orthorhombic CrB (chromium monoboride) (No. 63) was studied in PBE0, where its formation energy equals -0.1 eV/atom. In the lab, CrB (Cmcm) shows a formation enthalpy of -78.9 kJ/mol, or -0.409 eV/atom (orthorhombic, 298 K).